compound & case & functional & proportion of the band due to the named motion [%] \\
\hline
α-cristobalite SiO2(101) surface with 4.9 single silanol groups per nm² & band of the bend of OH bonded to Si and Zr (mixed with the bend of OH bonded to Si; Si-O stretch of OH bonded to Si; one mode per cell) at the reacting site before the step Zr-O-H* + HfCl4 → Zr-O-HfCl3* + HCl (earlier: ZrCl4 binds at O-H and loses Cl as HCl, then H2O replaces the grafted group's Cl with OH, releasing HCl (three times)), 1.6 nm² per periodic cell & r²SCAN+rVV10 & 36 \\